With r²SCANh, we obtain for MgTeO4 (P21/c) a cell volume per atom of 11.0 Å^3/atom.
Calculations on Cu2In2Se3S (C2) with DFT-r2SCAN yield a cell volume per atom of 23.6 Å^3/atom.
With DFT-r2SCAN, we obtain for Cu2GaTe3 (Cc) a cell volume per atom of 26.4 Å^3/atom.
Calculations on ZrTi4N2 (R-3m) with DFT-r2SCAN yield a cell volume per atom of 13.9 Å^3/atom.